{"compound": "cubic perovskite CaCl₃Cs", "space_group": "Pm3̄m", "system": "under biaxial strain of +1.5% in the (110) plane", "method": "DFT-LDA", "energy relative to the unstrained cell [meV/atom]": 2.387, "mean in-plane stress, positive in tension [GPa]": 0.852}
{"compound": "SSeZn₂", "space_group": "Pmn2₁", "system": "+1.6% (010) biaxial strain, out-of-plane dimension fixed", "method": "vdW-DF-cx", "energy relative to the unstrained cell [meV/atom]": 4.729, "mean in-plane stress, positive in tension [GPa]": 2.187}
{"compound": "OPb", "system": "2D sheet, uniaxial strain of +6% in the sheet plane, transverse to the shortest primitive vector, no Poisson relaxation", "method": "DFT (PBE)", "energy relative to the unstrained cell [meV/atom]": 10.73, "uniaxial stress, positive in tension [N/m]": 1.321}
{"compound": "Bi₂MnSr", "space_group": "I4̄m2", "system": "+2.25% axial strain along [110] at fixed cross-section", "method": "MACE-MPA-0 (machine-learned potential)", "energy relative to the unstrained cell [meV/atom]": 2.694, "uniaxial stress, positive in tension [GPa]": 1.217}
{"compound": "AlAs₆Ga₃In₂", "space_group": "Cm", "system": "under biaxial strain of +1.5% in the (001) plane", "method": "DFT (PBEsol)", "energy relative to the unstrained cell [meV/atom]": 3.790, "mean in-plane stress, positive in tension [GPa]": 1.617}
{"compound": "PdS₄Zr", "space_group": "P2/m", "system": "under biaxial strain of +2.4% in the (100) plane", "method": "vdW-DF", "energy relative to the unstrained cell [meV/atom]": 9.385, "mean in-plane stress, positive in tension [GPa]": 2.685}
{"compound": "GaSe", "system": "2D sheet, uniaxial Δa/a0 = -0.5%, with a the shortest lattice vector", "method": "r2SCAN meta-GGA", "energy relative to the unstrained cell [meV/atom]": 0.251, "uniaxial stress, positive in tension [N/m]": -0.386}
{"compound": "rutile GeO₂", "system": "strained +6.75% in shear between [100] and [001]", "method": "rigid-ion Morse (force field)", "energy relative to the unstrained cell [meV/atom]": 22.60, "shear stress [GPa]": 11.36}
{"compound": "C₄Si₃Sn", "space_group": "P4̄3m", "system": "+1% uniaxial deformation along [111]", "method": "DFT-LDA", "energy relative to the unstrained cell [meV/atom]": 1.628, "uniaxial stress, positive in tension [GPa]": 4.628}
{"compound": "AgCoCuPd", "space_group": "P3m1", "system": "under biaxial strain of +2.4% in the (0001) plane", "method": "EAM (force field)", "energy relative to the unstrained cell [meV/atom]": 8.369, "mean in-plane stress, positive in tension [GPa]": 3.383}
{"compound": "InGaAlP3", "space_group": "P3m1", "system": "-2% biaxial strain in the (0001) plane", "method": "GFN1-xTB (tight binding)", "energy relative to the unstrained cell [meV/atom]": 8.562, "mean in-plane stress, positive in tension [GPa]": -3.021}
{"compound": "FeNi₄Pt", "space_group": "P3m1", "system": "under biaxial strain of -0.5% in the (0001) plane", "method": "PET-OMat-S (machine-learned potential)", "energy relative to the unstrained cell [meV/atom]": 0.744, "mean in-plane stress, positive in tension [GPa]": -2.000}
{"compound": "Fe", "space_group": "Fm3̄m", "system": "+4.5% (110) biaxial strain, out-of-plane dimension fixed", "method": "MACE-MPA-0 (machine-learned potential)", "energy relative to the unstrained cell [meV/atom]": 11.29, "mean in-plane stress, positive in tension [GPa]": 2.685}
{"compound": "NbO₅Ta", "space_group": "Pm", "system": "+1% uniaxial deformation along [001]", "method": "DFT (PBEsol)", "energy relative to the unstrained cell [meV/atom]": 0.148, "uniaxial stress, positive in tension [GPa]": 0.578}
{"compound": "Ba2ZrTiO6", "space_group": "P4/mmm", "system": "-1.6% uniaxial strain along [110]", "method": "DFT (PBEsol)", "energy relative to the unstrained cell [meV/atom]": 3.002, "uniaxial stress, positive in tension [GPa]": -4.216}
{"compound": "O₈Ti₃Zr", "space_group": "C222", "system": "under biaxial strain of +1.6% in the (010) plane", "method": "GFN1-xTB (tight binding)", "energy relative to the unstrained cell [meV/atom]": 3.397, "mean in-plane stress, positive in tension [GPa]": 3.116}
{"compound": "Bi3Sb3Se2STe6", "system": "sheet, +4.5% uniaxial strain in its plane, at right angles to a shortest lattice vector", "method": "DFT (PBE)", "energy relative to the unstrained cell [meV/atom]": 8.662, "uniaxial stress, positive in tension [N/m]": 1.922, "hole mass (harmonic mean over directions) [m_e]": 0.453}
{"compound": "MoSTe", "space_group": "P3m1", "system": "-1% biaxial strain in the (0001) plane", "method": "rVV10", "energy relative to the unstrained cell [meV/atom]": 2.519, "mean in-plane stress, positive in tension [GPa]": -1.848}
{"compound": "MgO₂Zn", "space_group": "P4/mmm", "system": "-1.6% uniaxial deformation along [110]", "method": "rigid-ion Morse (force field)", "energy relative to the unstrained cell [meV/atom]": 1.988, "uniaxial stress, positive in tension [GPa]": -4.405}
{"compound": "SrZrPd4Ga4", "space_group": "P4mm", "system": "-3% biaxial strain in the (001) plane", "method": "PET-OMat-S (machine-learned potential)", "energy relative to the unstrained cell [meV/atom]": 2.979, "mean in-plane stress, positive in tension [GPa]": -0.993}
{"compound": "Rb2CrF6", "space_group": "Fm-3m", "system": "+3% biaxial strain in the (001) plane", "method": "MACE-MPA-0 (machine-learned potential)", "energy relative to the unstrained cell [meV/atom]": 1.105, "mean in-plane stress, positive in tension [GPa]": 0.434}
{"compound": "HfZrTiN3", "space_group": "P3m1", "system": "-0.5% uniaxial strain along [0001]", "method": "SevenNet-l3i5 (machine-learned potential)", "energy relative to the unstrained cell [meV/atom]": 0.249, "uniaxial stress, positive in tension [GPa]": -1.422}
{"compound": "C₂HfNb", "space_group": "P4/mmm", "system": "+4.5% (001) biaxial strain, out-of-plane dimension fixed", "method": "PET-OMat-S (machine-learned potential)", "energy relative to the unstrained cell [meV/atom]": 85.16, "mean in-plane stress, positive in tension [GPa]": 22.67}
{"compound": "Al₂NP", "space_group": "R3m", "system": "-1% uniaxial deformation along [11̄00]", "method": "PET-MAD-S 1.6 (machine-learned potential)", "energy relative to the unstrained cell [meV/atom]": 0.748, "uniaxial stress, positive in tension [GPa]": -1.656}